Crystal, Symmetry, System, Functional, Surface energy per unit area [J/m²]
Pt₃NiAl₆, No. 156, "(11-20) surface, 6.2 Å slab", PBEsol, 1.65
LaBC, No. 107, "(100) surface, 9.9 Å slab", PBEsol, 0.76